Calculated properties

DFT-r2SCAN predicts that Np2N2Se (P-3m1, trigonal) has an elongation of the equilibrium shape of 1.17, a flatness of the equilibrium shape of 1, a mean surface energy of the equilibrium shape of 0.89 J/m², a formation energy of a 5 nm particle of -1.648 eV per atom and a sphericity of the equilibrium shape of 0.86.

DFT-r2SCAN predicts that Ta8Nb2Hg4C5 (P-3m1, trigonal) has an elongation of the equilibrium shape of 1, a flatness of the equilibrium shape of 7.68, a share of the equilibrium shape on its main form of face of 80 %, a mean surface energy of the equilibrium shape of 0.65 J/m², a formation energy of a 5 nm particle of -0.353 eV per atom and a sphericity of the equilibrium shape of 0.49.